A C atom (in C4H10O2Sb; bonded to 3 H and C; one of 2 alike) of the adsorbed product of the step O-H* + Sb(OEt)3 → O-Sb(OEt)2* + EtOH on hydroxylated α-Al₂O₃(0001) surface with 15.3 bridging OH groups per nm² (adsorbed at a surface density of 0.73 × 10¹⁴ per cm²) was studied in PBEsol ΔSCF on r²SCAN+rVV10 geometries (remark: not checked against measurements; the product may have lower forms; less sure, as electrons probably drifted into a level that the hole pulls down), where its core-level C 1s binding-energy shift (relative to C bonded to 3 H and C in gaseous Sb(OEt)3) equals -1.15 eV. Within HSE06 ΔSCF on r²SCAN+rVV10 geometries, a C atom (in C6H10; bonded to 2 C, and to C of the surface) of reacted 3-hexyne (turned into C7H13 (with CH3 from the slab, on Si)) on amorphous SiO₂ surface with OSiMe3 and OH densities of 2.1 and 2.1 nm⁻², respectively (adsorbed at a surface density of 0.69 × 10¹⁴ per cm²) (remark: not checked against measurements; one small patch, and a learned potential made the glass; the surface is metastable, as it has a lower form; other products may be lower) is found to have a core-level C 1s binding-energy shift (relative to C bonded to 2 C in gaseous hexyne) of -0.61 eV. Within PBEsol ΔSCF on r²SCAN+rVV10 geometries, a C atom (in C5H12CuSi; bonded to 2 H, C and Cu) of the adsorbed product of the step O-H* + Cu(hfac)(vtms) → O-Cu(vtms)* + Hhfac (vtms = vinyltrimethylsilane) on HfO₂(1̄11) (monoclinic, hydroxylated, 2.3 terminal OH nm⁻² + 2.3 bridging OH nm⁻²) (adsorbed at a surface density of 0.76 × 10¹⁴ per cm²) (remark: not checked against measurements; the product may have lower forms) is found to have a core-level C 1s binding-energy shift (relative to C bonded to 2 H, C and Cu in gaseous Cu(hfac)(vtms)) of -0.84 eV.